Calculated properties

| crystal | space group | method | result |
|---|---|---|---|
| Y3LaSr3Te8 | R-3m, rhombohedral | r2SCAN+rVV10 | computed band gap 0.00 eV |
| Sc2SeS2 | Immm, orthorhombic | DFT (r2SCAN) | field gradient Vzz (Sc) -0.38 ×10²¹ V/m²; field gradient's asymmetry (Sc) 0.60; quadrupole coupling size (Sc) 2.00 MHz; highest NQR line (Sc) 0.412 MHz; field gradient Vzz (Se) -6.83 ×10²¹ V/m²; field gradient's asymmetry (Se) 0.42 |
| Pa3B2C4 | Immm, orthorhombic | DFT (r2SCAN) | mean Bader basin volume (Pa) 17.6 Å³; mean Bader basin volume (B) 5.6 Å³; mean Bader basin volume (C) 12.9 Å³ |
| Zr2SiAs3 | P-4m2, tetragonal | DFT (r2SCAN) | mean interband ε2 from 800 to 2500 nm 22 |